Simulation summary

At the PBEsol level, MgSe (space group R3m) (uniaxially strained by +0.8% along [1-100]) shows a softest optical mode frequency at q = 0 (negative if unstable) of 47.50 cm-1, a lattice thermal conductivity (κ_xx + κ_yy + κ_zz)/3 at 300 K of 13.41 W m-1 K-1, a phonon thermal conductivity perpendicular to the c-axis at 300 K of 13.83 W m-1 K-1, a κ_L along the c axis at 300 K of 12.57 W m-1 K-1 and a mean κ_lat of the monoisotopic crystal at T = 300 K of 14.27 W m-1 K-1. According to SOGGA, ordered In0.4Ga0.6P0.8Sb0.2 (space group R3m) (+1.6% (0001) biaxial strain, out-of-plane dimension fixed) has an E(ε) − E(0) of 5.848 meV per atom and an average in-plane stress (σ_xx + σ_yy)/2 (tensile > 0) of 2.509 GPa. At the HSE06 level, Ta2Cu (space group P21/m) shows a softest optical mode frequency at q = 0 (negative if unstable) of 66.40 cm-1. At the LDA (VWN) level, ZrPtGe2 (space group P4/nmm) (in the ZrCoGe2 lattice) shows a DOS within ~0.2 eV of E_F of 0.417 states/eV per atom.